First-principles data

trigonal PtCu4Co3 (P3m1), +2.4% biaxial strain parallel to (0001) / WC / density of states within about 0.2 eV of the Fermi level 0.662 states/eV per atom / spin polarisation near the Fermi level -49.44 % / largest spin moment on one atom 1.661 μB
trigonal PtRu2 (P-3m1), constrained to the Ru2Co lattice / vdW-DF-cx / density of states within about 0.2 eV of the Fermi level 0.912 states/eV per atom / mean Fermi velocity 5.697 10⁵ m/s
rhombohedral Cu5Ge2 (R-3m), -2.4% biaxial strain parallel to (0001) / PBE / density of states within about 0.2 eV of the Fermi level 0.316 states/eV per atom / energy relative to the unstrained cell 11.98 meV/atom / mean in-plane stress, positive in tension -5.516 GPa
rhombohedral Pt3SSe5 (R3), biaxially strained by +3% in the (0001) plane, cell otherwise fixed / PBE (remark: doubtful) / density of states within about 0.2 eV of the Fermi level 0.199 states/eV per atom
TiMoCo6 (P-6m2), +2.4% biaxial strain in the (0001) plane, other dimensions held / PBEsol / density of states within about 0.2 eV of the Fermi level 1.022 states/eV per atom / energy relative to the unstrained cell 24.00 meV/atom / mean in-plane stress, positive in tension 13.51 GPa
rhombohedral Zr2Hf2C3N (R-3m), biaxially strained by +2.4% in the (0001) plane, cell otherwise fixed / LDA / density of states within about 0.2 eV of the Fermi level 0.165 states/eV per atom
hexagonal InRhLa (P-62m) / PBEsol / density of states within about 0.2 eV of the Fermi level 0.791 states/eV per atom
monoclinic Pt4Ge3 (C2/m) / PW91 / density of states within about 0.2 eV of the Fermi level 0.389 states/eV per atom
TaWCrC (P-3m1), -1.2% uniaxial strain along [0001] / vdW-DF-cx / density of states within about 0.2 eV of the Fermi level 0.775 states/eV per atom
LuTe (Fm-3m), on the lattice of LuSe / PBE / density of states within about 0.2 eV of the Fermi level 0.431 states/eV per atom / mean Fermi velocity 9.603 10⁵ m/s
tetragonal ordered Sn0.5Ge2.5Pb2 (I-4) / PBEsol / density of states within about 0.2 eV of the Fermi level 0.137 states/eV per atom
orthorhombic NiCoFe2 (Cmcm) / LDA / density of states within about 0.2 eV of the Fermi level 0.932 states/eV per atom / spin polarisation near the Fermi level -63.07 % / largest spin moment on one atom 2.565 μB